Computed values

Formula  Symmetry  Functional  Result
Sr$_{3}$SSe$_{2}$  P$\bar{3}$m1  DFT (r2SCAN)  volume per atom 29.8 Å³/atom
ScZnRhO4  Imma  DFT (PBEsol)  bulk modulus B$_{0}$ 177 GPa